Simulation summary

* La₂FeCoSi₂ (lanthanum iron cobalt silicide) (P4̄m2), Pt-on-Co substitution, sublattice concentration 1/4: PBEsol (remark: doubtful: the average over energy may be far from the value at the Fermi level itself, and can even change the other way) electronic DOS in a window of about ±0.4 eV centered on the Fermi energy 0.613 states/eV per atom